{"formula": "an isolated pair of neutral Co and Ge atoms", "case": "lowest electronic state found", "xc": "scalar-relativistic r²SCAN", "E_HOMO at R = 1.2 Å [eV]": -4.01, "E_HOMO at R = 1.3 Å [eV]": -4.24, "E_HOMO at R = 1.4 Å [eV]": -3.91, "E_HOMO at R = 1.5 Å [eV]": -4.52, "E_HOMO at R = 1.6 Å [eV]": -4.63, "E_HOMO at R = 1.8 Å [eV]": -4.76}
{"formula": "substrate-free film with 6 layers of cations cut parallel to (100) from a theta-phase Al2O3 crystal (C2/m)", "case": "2×1 slab with NH3 adsorbed on both sides, 2 per 33 Å² on each, indexed to a 11.8 × 2.9 × 5.6 Å cell", "xc": "LDA on r²SCAN+rVV10 geometries", "remark": "not checked against measurements", "surface energy σ (mean of both faces, relative to the crystal and free NH3 at 0 K) [J m⁻²]": 0.06, "ΔE vs. bulk α phase (R-3c) + free NH3 at 0 K [meV per cation]": 138.6, "energy of the crystal that it was cut from relative to the bulk α (corundum, R-3c) phase [meV per cation]": 127.8, "average adsorption energy E_ads per NH3 molecule, referenced to the clean slab (negative if favourable) [eV]": -0.864}